{"compound": "α-cristobalite SiO2(101) slab bearing 4.9 single silanols (≡Si-OH) per square nanometer of surface", "system": "band of the O-H stretch of hydrogen-bonded OH bonded to Si (2 modes per cell) at the reacting site after the step Hf-O-H* + SiH(NMe2)3 → Hf-O-SiH(NMe2)2* + HNMe2 (earlier: HfCl4 binds at O-H and loses Cl as HCl, then H2O replaces the grafted group's Cl with OH, releasing HCl (three times)), 1.6 nm² cell", "method": "r2SCAN+rVV10", "remark": "not checked against measurements; the product may have lower forms", "infrared intensity (per cell, field normal to the surface) [km/mol]": 720}